{"compound": "ε-tantalum(III) nitride", "space_group": "P-62m", "system": "pressurized to 8 GPa", "method": "PET-MAD-S 1.6 (machine-learned potential)", "remark": "without LO-TO splitting", "highest-frequency Γ mode without LO–TO splitting [1/cm]": 744}
{"compound": "Mg4Pt3AuAlGa", "space_group": "P1", "method": "PET-OMat-S (machine-learned potential)", "Voigt–Reuss–Hill shear modulus [GPa]": 33.52, "Hill-averaged Young's modulus [GPa]": 89.66, "highest Γ-point phonon frequency of the simulation cell [1/cm]": 388.8, "mixing enthalpy with respect to C2 Mg4Pt3AuGa2 and C2 Mg4Pt3AuAl2 [meV atom⁻¹]": -0.871, "isotropic Poisson ratio (VRH)": 0.338, "speed of sound (longitudinal, polycrystalline) [km s⁻¹]": 3.910}
{"compound": "Hf5TiS6", "space_group": "P-62m", "method": "DFT-HSE06", "volume [Å³ per atom]": 16.7}
{"compound": "LaFe2C2", "space_group": "I4/mmm", "system": "(001)-plane biaxial strain: +4.5%", "method": "DFT-r2SCAN", "D(E) averaged from about 0.2 eV below to about 0.2 eV above EF [states/eV per atom]": 0.509, "strain-induced change in total energy [meV atom⁻¹]": 41.41, "half-trace of the in-plane stress tensor (compression negative) [GPa]": 12.71}
{"compound": "Rb2In4IClBr4", "space_group": "Cmmm", "method": "r2SCAN+SOC", "directionally averaged hole effective mass (harmonic mean) [mₑ]": 0.524}
{"compound": "Mg2Cu3S4Te", "space_group": "R3m", "system": "-3% [0001] uniaxial strain", "method": "DFT-r2SCAN", "mean transverse strain ε_trans [%]": 0.964}
{"compound": "Sc4In3N7", "space_group": "R-3m", "method": "DFT-HSE06", "remark": "doubtful: it includes the strain energy of another functional's geometry", "heat of formation [eV per atom]": -1.07}
{"compound": "Ca3MgSe4", "space_group": "Imm2", "method": "MACE-MPA-0 (machine-learned potential)", "Debye temperature ΘD from the average sound velocity [K]": 229.2}
{"compound": "Ti3TaIn2", "space_group": "P-3m1", "method": "PET-MAD-S 1.6 (machine-learned potential)", "single-crystal elastic constant C44 [GPa]": 52.86, "isotropic Poisson ratio (VRH)": 0.290, "speed of sound (longitudinal, polycrystalline) [km s⁻¹]": 4.838, "transverse sound velocity vt of the polycrystalline aggregate [km s⁻¹]": 2.630, "Debye temperature ΘD from the average sound velocity [K]": 331.8}
{"compound": "CaZnSn", "space_group": "P63/mmc", "method": "DFT-HSE06", "remark": "doubtful: it includes the strain energy of another functional's geometry", "heat of formation [eV per atom]": -0.52}
{"compound": "Hf3PtS3Se5", "space_group": "P3m1", "system": "(0001)-plane biaxial strain: -2%", "method": "rVV10", "remark": "doubtful: the gap is so narrow that the bands may be crossed or inverted", "calculated band-gap energy [eV]": 0.02}
{"compound": "LiCuGa2SeS3", "space_group": "P1", "method": "DFT-r2SCAN", "heat of formation [eV per atom]": -0.93}
{"compound": "InAu2Sb", "space_group": "Pm", "system": "-1.5% [010] uniaxial strain", "method": "MACE-MPA-0 (machine-learned potential)", "lowest zone-center optical phonon frequency (negative if imaginary) [1/cm]": 31.88}
{"compound": "CoCu2In2", "space_group": "P3m1", "system": "pressurized to 4 GPa", "method": "DFT-PBEsol", "lowest zone-center optical phonon frequency (negative if imaginary) [1/cm]": 103.7}
{"compound": "ordered Ta0.25Nb0.75B", "space_group": "Cm", "method": "PET-OMat-S (machine-learned potential)", "volume [Å³ per atom]": 11.5}
{"compound": "GaAl3PSb3", "space_group": "R3m", "method": "PET-MAD-S 1.6 (machine-learned potential)", "Voigt–Reuss–Hill shear modulus [GPa]": 29.95, "Hill-averaged Young's modulus [GPa]": 75.78, "single-crystal elastic constant C11 [GPa]": 95.21, "single-crystal elastic constant C12 [GPa]": 33.45, "single-crystal elastic constant C13 [GPa]": 28.24, "single-crystal elastic constant C33 [GPa]": 114.8}